Calculated properties

* Mg6ZnMnO8 (P4/mmm): HSE06 calculated band gap 3.33 eV
* SmCu2Si2 (I4/mmm): r2SCAN bulk modulus 123 GPa
* Ti3MoIr (I4mm): r2SCAN bulk modulus 178 GPa
* Ti2Re (P-3m1): r2SCAN+rVV10 magnetic moment 0.00 μB/atom
* O3-NaCrO2, gap: own, wavelength: 589, thickness: 500: r2SCAN+U with independent particles and r2SCAN+U's gap, at 589 nm refractive index at 589 nm, if that lies below the direct gap 2.14, birefringence at 589 nm, if that lies below the direct gap 0.222
* Cu2SnTe3 (Imm2): r2SCAN density 6.01 g/cm³, energy above competing phases 14 meV/atom, states at Fermi level 0.08 per eV per atom [measured: Cu2SnTe3 (phase not stated): density 6.23 g/cm³ (directly measured, not X-ray)]
* Cu64N (Fm-3m), without spin polarization: r2SCAN density 9.13 g/cm³, cohesive energy 3.88 eV/atom, states at Fermi level 0.222 per eV per atom
* CrB-type SrSi (Cmcm), (010) surface: r2SCAN (remark: on (010), N next to Sr, H to Si and Sr) barrier to splitting adsorbed NH3 in r2SCAN 0.71 eV, barrier to splitting gaseous NH3 in r2SCAN 0.08 eV, energy of NH3's fragments side by side in r2SCAN -0.98 eV, transition-state energy for splitting NH3 in r2SCAN 0.078 eV